first intermediate in the aqueous cleavage of the W-N bond of WO2(OH)-NHWO2OH (a cluster model of the oxidised surface of a nitride of W) by H3PO4, 3 further explicit waters, etchant at 1 mol/L, a path on which the metal first binds the new group; at this point: with the bond whole and a new group other than water on the metal
functional: ωB97M-V/SMD//B3LYP-D4
W-N Wiberg bond order (bond to the leaving group): 0.47
intrinsic atomic orbital charge on the central W: 2.04 e
intrinsic atomic orbital charge on the leaving N: -0.94 e